optB88-vdW//rev-vdW-DF2 run on SiH3SiH2 adsorbed on the Ni/Si-terminated (111) surface of NiSi at an acetylacetonate precoverage of 1.9 nm⁻², 1.54 nm² cell, acac: acetylacetonate (remark: the same calculation in rev-vdW-DF2 missed its lab check on clean surfaces) finished: formation energy relative to SiH4(g) and H2(g) = -0.82 eV
LDA on r2SCAN+rVV10 geometries run on ferroelectric Pca2_1 Hf0.5Zr0.5O2(001) film sandwiched between W(110) electrodes under short-circuit conditions, 8 cation planes thick, ordered alloy, bcc W strained to fit the film, abrupt single-domain model, polarization counted from cubic fluorite, with 1 O removed for each outermost cation at its top interface, polarized toward the top interface (remark: not checked against measurements) finished: out-of-plane electric field in the film (negative when opposite to the polarization) = -4.3 MV/cm
r2SCAN meta-GGA run on wurtzite GaN (P6_3mc, No. 186), Ge replacing Ga, in its lowest form at each charge (remark: not checked against measurements) finished: min eig(Pij), elastic dipole tensor, q = +1, EF − E_VBM = 0 (positive for expansion) = -2.6 eV, second-largest principal value of the elastic dipole tensor Pij at q = +1 with the Fermi level at the valence band edge (positive sign for expansion) = 0.4 eV, P_max(q = +1, EF = E_VBM), largest eigenvalue of the elastic dipole tensor (positive = expansion) = 0.4 eV
PBE0-D3(BJ) run on gaseous [WMe5]2 finished: magnitude of the dipole moment = 2.43 D, highest occupied molecular orbital (HOMO) energy = -5.84 eV, computed E_LUMO − E_HOMO = 3.62 eV, zero-point energy (ZPE) = 959.5 kJ mol⁻¹, standard-state entropy at 298 K = 621 J/(mol K), harmonic frequency of the mode with the highest IR intensity = 497 1/cm
PBE0-D3(BJ) run on gaseous CHBr3 finished: R(C-H), central atom-ligand = 1.082 Å, R(C-Br), central atom-ligand = 1.920 Å, IAO net atomic charge on the central carbon atom = -0.31 e, QTAIM atomic charge q(C) at the central atom = -0.03 e
r2SCAN + Boltzmann transport with a constant mean free path run on cubic Pt7Cu (Fm-3m, No. 225), r2SCAN structure (remark: not checked against measurements) finished: transverse orbital magnetoresistance Δρ/ρ at Bλ = 100 T nm (averaged over three axes) = 4.5 %, transverse orbital magnetoresistance Δρ/ρ at Bλ = 1000 T nm (averaged over three axes) = 66 %, orbital LMR at B × MFP = 100 T nm (mean of three axes) = 3.1 %, orbital LMR at B × MFP = 1000 T nm (mean of three axes) = 43 %
binary-encounter-Bethe (BEB) theory on Hartree-Fock orbitals with an ωB97M-V threshold run on gaseous CrOF3, name: trifluorooxochromium (remark: not checked against measurements; its ionization threshold is unsure; Hartree-Fock's electronic state may differ from DFT's) finished: total electron ionization cross section at 15 eV = 0.0502 Å², total electron ionization cross section at 20 eV = 0.421 Å², total electron ionization cross section at 30 eV = 2.33 Å², total electron ionization cross section at 50 eV = 4.61 Å², total electron ionization cross section at 70 eV = 5.68 Å², total electron ionization cross section at 100 eV = 6.31 Å²
rev-vdW-DF2 run on reaction MoCl* → Mo* + Cl* on Si-terminated tetragonal MoSi2(112) precovered with 7.3 Si per nm², 1.24 nm² cell (remark: this method missed its lab check on clean surfaces' barriers; the surface itself rearranges; the layer rearranges into a lower form than its reference; the saddle has no imaginary mode on a rigid slab; the layer rearranges into a higher form than its reference, and a lower one may exist; the search may have missed a lower arrangement of the layer; the products may have a lower form, or attract) finished: Ea,rev (from separately adsorbed products) = 0.12 eV
r2SCAN meta-GGA run on amorphous In-Ga oxide (In:Ga = 1:2), O atom (bonded to 2 In and 1 Ga; 2.76 Å from the defect) at an O vacancy holding two H (charge 0; as two H on metals; the missing O was bonded to 1 In and 2 Ga; nearest metals Ga at 1.9 Å, In at 2.4 Å, In at 3.1 Å, Ga at 3.3 Å and Ga at 3.4 Å) (remark: not checked against measurements; a learned potential made the glass; includes a lasting rearrangement of the glass; with the core hole its sign may differ) finished: initial-state chemical shift of the O 1s binding energy from its mean in the defect-free film = 0.04 eV, O 1s BE shift (initial state only, same atom, defective minus pristine) = 0.06 eV
r2SCAN ΔSCF on r2SCAN+rVV10 geometries run on amorphous HfO2 with 6.7 OH per nm², surface Hf atom (bonded to 6 O, and to N of the adsorbate; 3.2 Å below the adsorbate-free surface's top heavy atom) beside intact adsorbed trimethyl(pyrrolidino)silane, coverage 0.84 per nm² (remark: its lab check passed, but had no case like this; one small patch, and a learned potential made the glass; its calibration, in a metal, may not carry over; less sure for a transition metal in a compound) finished: Hf 4f7/2 XPS peak position on a binding-energy scale zeroed at the adsorbate-free surface's vacuum level and calibrated with one measured line = 20.81 eV
r2SCAN meta-GGA run on non-crystalline Ga-Zn oxide of metal composition Ga:Zn = 1:5, O atom (bonded to 2 Ga and 1 Zn; 3.10 Å from the defect) at an O vacancy holding one H (charge -1; as H on metal; the missing O was bonded to 1 Ga and 2 Zn; nearest metals Zn at 1.8 Å, Zn at 2.1 Å, Zn at 2.7 Å, Zn at 2.7 Å and Ga at 2.9 Å) (remark: such values missed their lab check; a learned potential made the glass; metals trap two of the electrons, and in HSE06 such forms are almost never as stable as charge +1) finished: ¹⁷O quadrupolar coupling constant C_Q = 4.54 MHz, asymmetry ηQ of the quadrupole coupling tensor = 0.34
r2SCAN + a Boltzmann size-effect model run on orthorhombic LuGe2 (Cmcm, No. 63), (010) top surface, current in that plane and perpendicular to [001], single crystal with fully diffuse surfaces (remark: not checked against measurements; its bulk resistivity comes from a calculation that missed its lab check) finished: thin-film resistivity at 295 K and 5 nm thickness = 28.6 micro-ohm cm, thin-film resistivity at 295 K and 10 nm thickness = 25.3 micro-ohm cm, thin-film resistivity at 295 K and 20 nm thickness = 23.7 micro-ohm cm
r2SCAN+rVV10 run on polar orthorhombic (Pca21) Hf0.5Zr0.5O2, (111) film at -3% biaxial strain, one quasi-random Hf16Zr16O64 cell finished: mean Bader charge on Hf atoms = 2.72 e, mean Bader charge on Zr atoms = 2.69 e, mean Bader charge on O atoms = -1.35 e
r2SCAN meta-GGA run on an extra Ga atom in hydrogenated amorphous silicon carbonitride (SiCN:H) with 39% H, charge +2, mean over cells' lowest sites (remark: this method missed its lab check; the glass is a bond-switching model; charge or spin leaves the guest in some cells) finished: distance between Ga and the closest atom = 2.04 Å
optB88-vdW//rev-vdW-DF2 run on reaction Ir(Me-amd)* + O* → Ir* + CH3NC(CH3)(O)NCH3* on Ir(111), Me-amd: N,N'-dimethylacetamidinate (remark: the same calculation in rev-vdW-DF2 missed its lab check; the saddle is only one stage's, and another may be higher; DFT didn't follow the whole path) finished: E_act vs. separately adsorbed reactants = 1.57 eV
PBEsol ΔSCF on r2SCAN+rVV10 geometries run on bare a-InGaZnO4 surface, C atom (in C2H6Al; bonded to 3 H and Al, and to Zn of the surface) of reacted AlMe3 (split into C2H6Al (on O and Zn) and CH3 (on In)), coverage 0.86 per nm² (remark: not checked against measurements; one small patch, and a learned potential made the glass; other products may be lower) finished: C 1s CLS (reference: C bonded to 3 H and Al in TMAl gas) = 0.50 eV
PBE0-D3(BJ) run on the gas-phase reaction CH3CH(CH3)OH → CH3CHCH2 + H2O (remark: not checked against measurements) finished: molar reaction enthalpy at 298 K = 64.9 kJ mol⁻¹, reaction entropy at 298 K and 1 bar = 149 J/(mol K)
r2SCAN meta-GGA run on tin-doped GaAs (F-43m) with a dopant concentration of 8.1×10²⁰ atoms/cm³ (3.7% of the gallium replaced), periodic array of neutral dopants, at the undoped r2SCAN lattice, no spin-orbit coupling (remark: the same calculation in HSE06 missed its lab check; the sampled k-points may miss some valleys) finished: optical band gap widening (undoped host, same electron concentration, jellium background) = 0.814 eV, Drude effective mass of the pure host with as many conduction electrons on a homogeneous positive background = 0.204 m_0, unscreened plasma frequency of the undoped host with the same number of electrons in a jellium background = 2.35 eV
r2SCAN on HSE06 geometries run on beta-Si3N4, As replacing Si, charge -2, spin 1/2, about C1 symmetry, nucleus: N with 2 Si at 1.71 Å and 1 As at 1.91 Å, 1.91 Å from the atom with the most spin (remark: this charge is never the stable one) finished: ¹⁴N quadrupole coupling constant e²qQ/h = -2.97 MHz, integrated spin magnetization in the atom's Voronoi volume = 0.052 electrons
DFT (PBEsol) run on otherwise H-covered Si(001)-2×1, band of the symmetric Si-H stretch of SiH2 bonded to Cl and Sn (one mode per cell) at the reacting site after the step SiH2Cl2(g) → SiH2Cl* + Cl* (at the two atoms of one dimer (bare Si and bare Sn)), 2.4 nm² cell (remark: the product may have lower forms) finished: wave number (harmonic) = 2134 1/cm
HSE06 hybrid DFT run on Si2N2O (Cmc21), Cu on Si's site, charge -1, spin 1, about C1 symmetry, nucleus: Cu with 1 O at 1.82 Å and 3 N at 1.87 to 1.91 Å, part of the defect and with the most spin (remark: transition-metal guests' couplings missed their lab check; much of the isotropic part may be the PAW potential's error; the orbital term is left out, and may be large) finished: isotropic hyperfine coupling constant a_iso for ⁶³Cu = -211 MHz
r2SCAN+rVV10 + harmonic transition-state theory on rescaled r2SCAN geometries and vibrations run on cubic PtAl2 (Fm-3m, No. 225), F interstitial migration, under 1 bar of F2, as if the solution stayed dilute and no compound formed (remark: not checked against measurements; a lower, broken-up form of the interstitial isn't counted; one hop wasn't confirmed by a DFT saddle, so a barrier may be higher; in at least one functional the barrier is too small to resolve; beyond the dilute limit, so only a formal value) finished: log10 permeability in atoms/(m·s) at 100 °C = 39.7, log10 permeability in atoms/(m·s) at 400 °C = 30.1, log10 permeability in atoms/(m·s) at 800 °C = 25.8
r2SCAN meta-GGA run on Ag-for-Ti substitution at the (011) twin interface in TiSi2 with the C54 structure, one solute atom per 1.13 nm², with a the shortest axis and c the longest (remark: not checked against measurements; the fracture surfaces are metastable) finished: Rice-Wang strengthening energy per solute atom (positive = strengthening, negative = embrittling), solute left at its as-cleaved site = -1.86 eV, change in work of separation per unit area (solute left in its as-cleaved position) = -0.26 J/m^2, E_seg^FS (substitutional in bulk TiSi2 → as-cleaved surface site, negative = bound) = -2.40 eV
r2SCAN+rVV10 run on MnP-type NiSi(010) / one sheet of h-BN / MnP-type NiSi(010) junction, listed from the bottom up, matched at 3:16:3 surface cells, strained by up to 2%, each crystal's close-packed rows turned from the last one's by 10° then 10°, taking the sheet's zigzag rows (remark: an idealized interface; a layer is distorted or partly rebuilt; a lower structure may exist) finished: interlayer spacing (between the lower NiSi and the h-BN) = 3.31 Å, shortest Si-B distance (between the lower NiSi and the h-BN) = 3.08 Å, shortest Si-N distance (between the lower NiSi and the h-BN) = 2.95 Å, shortest Ni-B distance (between the lower NiSi and the h-BN) = 2.62 Å, shortest Ni-N distance (between the lower NiSi and the h-BN) = 2.15 Å